{"compound": "Al8 Ni1 Sc2", "space_group": "#123", "system": "Zn(i)", "method": "DFT-r2SCAN", "binding energy of one added Zn atom [eV]": -1.42, "voltage for one added Zn atom [V]": -0.71, "volume that one added Zn atom takes up [Å³]": 9.0, "change of the cell's net moment with one Zn atom added [μB]": 0.00}